Simulation summary

r2SCAN ΔSCF on r2SCAN+rVV10 geometries gives a surface Co atom (bonded to 9 Co, and to Cl of the adsorbate; 0.1 Å above the adsorbate-free surface's top heavy atom; one of 2 alike) beside intact adsorbed MoO2Cl2 on adsorbate-free Co (0001) facet (at a coverage of 1.19/nm²) (remark: its lab check passed, but had no case like this; partly dissociated, with a bond stretched by over 18%; its calibration, in a metal, may not carry over; at best metastable, as a reacted form is lower; about the mean of a spin-split line) an E_B(Co 2p3/2) (E_F = 0, calibrated to one experimental line) of 778.24 eV.

PBEsol ΔSCF on r2SCAN+rVV10 geometries gives a surface Co atom (bonded to 7 Si, and to In of the adsorbate; 0.6 Å below the adsorbate-free surface's top heavy atom) beside reacted InCl3 (split into Cl2In (on Co and Si) and Cl (on Co and Si)) on adsorbate-free (111) surface of CoSi2 with Si/Co/Si as its top three atomic layers (at a coverage of 0.91/nm²) (remark: its lab check passed, but had no case like this; its calibration, in a metal, may not carry over; other products may be lower) an E_B(Co 2p3/2) (E_F = 0, calibrated to one experimental line) of 778.45 eV.

HSE06 ΔSCF on r2SCAN+rVV10 geometries predicts that a Co atom (bonded to 5 C and Co; one of 2 alike) of intact adsorbed dicobalt hexacarbonyl tert-butylacetylene on InGaZnO4 (amorphous, bare surface) (at a coverage of 0.86/nm²) (remark: its lab check passed, but had no case like this; one small patch, and a learned potential made the glass; its calibration, in a metal, may not carry over; less sure for a transition metal in a compound) has a Co 2p3/2 core ionization energy (relative to the vacuum level of the surface with no adsorbate, calibrated using one experimental peak) of 786.63 eV.

r2SCAN ΔSCF on r2SCAN+rVV10 geometries gives a Co atom (in C2CoNO3; bonded to 2 C and N, and to 2 Al of the surface) of reacted Co(CO)3(NO) (split into C2CoNO3 (on Al and Ru) and CO (on Ru)) on bare RuAl(110) (coverage 1.00 per nm²) (remark: its lab check passed, but had no case like this; its calibration, in a metal, may not carry over; other products may be lower; less sure for a transition metal in a compound) an E_B(Co 2p3/2) (E_F = 0, calibrated to one experimental line) of 778.70 eV.

HSE06 ΔSCF on r2SCAN+rVV10 geometries gives a Co atom (bonded to 6 O) of gaseous tris(acetylacetonato)cobalt (Co(acac)3) (isolated molecule) (remark: its calibration, in a metal, may not carry over; functionals disagree widely; less sure for a transition metal in a compound) an E_B(Co 2p3/2) (E_vac = 0, calibrated to one experimental line) of 787.88 eV.

r2SCAN ΔSCF on r2SCAN+rVV10 geometries gives a Co atom (bonded to 7 C, and to 2 Ru of the surface) of intact adsorbed CoCp(CO)2 on adsorbate-free Ru (0001) facet (at a coverage of 0.99/nm²) (remark: its lab check passed, but had no case like this; its calibration, in a metal, may not carry over; at best metastable, as a reacted form is lower; less sure for a transition metal in a compound) an E_B(Co 2p3/2) (E_F = 0, calibrated to one experimental line) of 779.07 eV.

PBEsol ΔSCF on r2SCAN+rVV10 geometries predicts that a Co atom (in C2CoNO3; bonded to N and 2 C, and to 3 Rh of the surface) of reacted Co(CO)3(NO) (split into C2CoNO3 (on Rh) and CO (on Rh)) on adsorbate-free Rh (111) facet (at a coverage of 1.01/nm²) (remark: its lab check passed, but had no case like this; its calibration, in a metal, may not carry over; other products may be lower; less sure for a transition metal in a compound) has an E_B(Co 2p3/2) (E_F = 0, calibrated to one experimental line) of 779.09 eV.

r2SCAN ΔSCF on r2SCAN+rVV10 geometries predicts that a Co atom (in C6H5CoO; bonded to 6 C, and to 3 W of the surface) of reacted CoCp(CO)2 (split into C6H5CoO (on W) and CO (on W)) on adsorbate-free W (110) facet (at a coverage of 0.88/nm²) (remark: its lab check passed, but had no case like this; its calibration, in a metal, may not carry over; other products may be lower; less sure for a transition metal in a compound) has an E_B(Co 2p3/2) (E_F = 0, calibrated to one experimental line) of 778.86 eV.

PBEsol ΔSCF on r2SCAN+rVV10 geometries predicts that a Co atom (bonded to 5 C and Co) of intact adsorbed dicobalt hexacarbonyl tert-butylacetylene on Ir(111), with a quarter layer of O in fcc hollows (2×2) (coverage 0.98 per nm²) (remark: its lab check passed, but had no case like this; its calibration, in a metal, may not carry over; at best metastable, as a reacted form is lower; less sure for a transition metal in a compound) has an E_B(Co 2p3/2) (E_F = 0, calibrated to one experimental line) of 780.02 eV.